First-principles data

Within DFT (PBE), NbHf2TiO8 in C2/m, monoclinic is found to have an average volume per atom of 12.1 Å3/atom.

Within DFT (PBE), the (10-10) surface plane of Ga2InScO6 in P-3m1, trigonal (5.7 Å film) is found to have an ionization energy of 6.70 eV.

Within DFT (PBEsol), a phosphorus dopant on an oxygen site (P_O) (site 3 of 3) in V3TiO8 in Cmmm, orthorhombic (1 in 16) is found to have a density of states within about 0.4 eV of the Fermi energy of 0.380 states/eV per atom, a spin polarization around the Fermi energy of 64.76 %, a total spin magnetic moment of the cell of 4.998 μB and a maximum spin magnetic moment on a single atom of 0.910 μB.

Within DFT (r2SCAN), a germanium dopant on a silicon site (Ge_Si) (site 3 of 4) in SnSi4C5 in P3m1, trigonal (1 in 12) (remark: doubtful: it includes the strain energy of another functional's geometry) is found to have an energy of substitution of 1.12 eV.

The (010) surface plane of AlGaAsSb in Cm, monoclinic (6.3 Å film) was studied in DFT (PBE), where its mean nearest-neighbour distance equals 2.528 Å, its distance between the top and bottom atomic planes of the slab equals 4.902 Å and its shortest interatomic distance equals 2.439 Å.

Within MACE-MPA-0 (machine-learned potential), VTiO4 in Cmmm, orthorhombic is found to have an average volume per atom of 10.6 Å3/atom.

ErLaO3 in P3m1, trigonal was studied in MACE-MPA-0 (machine-learned potential), where its frequency of the lowest Γ-point optical mode (negative values denote imaginary frequencies) equals 89.00 cm⁻¹.

Within DFT (r2SCAN), the (110) surface of AlN in F-43m (4.6 Å film) is found to have an electron affinity χ of 3.29 eV. Experiment gives AlN (phase not stated) an electron affinity of 1.9 eV (clean surface, approximate).

A neutral vacant hafnium site (Va_Hf) (3-fold site) in WHfN2 in P3, trigonal (36-atom cell, from the pure elements) was studied in PET-MAD-S 1.6 (machine-learned potential), where its energy of formation equals 4.53 eV.

As substituting for Se (next to 3 Sb) in BiSb3Se3Te3 in Cm (1 in 9) was studied in PBE+D3(BJ), where its energy of substitution equals 0.87 eV.

A neutral Pb interstitial in tetragonal PbTiO3 in P4mm (30-atom cell, from the pure elements) was studied in PET-OMat-S (machine-learned potential) (remark: doubtful: it relaxed to a cell whose proportions differ from the given one's by over 8%), where its energy of formation equals 5.95 eV.

A nanosheet of AlFeO2Cl2 in Pmm2, orthorhombic (1 layer) was studied in rev-vdW-DF2 (remark: not the ground state; doubtful), where its density of states within about 0.2 eV of the Fermi energy equals 0.514 states/eV per atom.

The (001) surface plane of Si-II (10.6 Å film) was studied in DFT (LDA) (remark: doubtful: it includes the strain energy of another functional's geometry), where its surface energy equals 1.02 J/m^2. When Si (Fd-3m) is measured, the surface energy is 1.23 J/m² ({111} implied).

Within DFT (PBE), a molybdenum dopant on a zirconium site (Mo_Zr) in ZrHf3N4 in P4/mmm, tetragonal (1 in 4) is found to have an energy of substitution of 2.98 eV.

Within DFT (PBE), Ge3C in P-6m2, hexagonal is found to have an average volume per atom of 18.1 Å3/atom.

The (010) surface of Ga in Cmce (11.5 Å film) was studied in DFT (PBEsol), where its mean nearest-neighbour distance equals 2.598 Å, its distance between the top and bottom atomic planes of the slab equals 9.512 Å and its shortest interatomic distance equals 2.548 Å.